Calculated properties

1. platinum nickel phosphide (Pt5NiP) in P4/mmm, No. 123, Ni-site Fe (FeNi), 1 in 4: r2SCAN meta-GGA density of states within about 0.4 eV of the Fermi energy 0.571 states/eV per atom, spin polarisation near the Fermi level -31.26 %, maximum local spin moment 3.689 Bohr magnetons
2. Ga4InAlTe3S3 in Cm, No. 8: rev-vdW-DF2 V/N 26.2 Å³/atom
3. MgLaCu2 intermetallic in P63/mmc, No. 194, (10-10) facet, 7.9 Å film: TASK work function φ 2.37 eV
4. FeRhPd intermetallic in P4/nmm, No. 129: PET-OMat-S (machine-learned potential) (remark: without LO-TO splitting) highest Γ-point phonon frequency 283 1/cm
5. calcium nickel silicide (CaNiSi3) in I4mm, No. 107, (100) facet, 4.0 Å film: BEEF-vdW (remark: doubtful: it includes the strain energy of another functional's geometry) surface energy per unit area 1.06 J/m^2
6. orthorhombic AgCsCl2(001), 11.1 Å film: r2SCAN meta-GGA conduction band minimum below the vacuum level 2.40 eV
7. MgIn2Ru3Co6C3 in C2/m: GGA-PBEsol calculated band gap 0.00 eV
8. Fe2GeSi(110) in P4/mmm, No. 123, 9.9 Å film: r2SCAN meta-GGA surface energy per unit area 1.42 J/m^2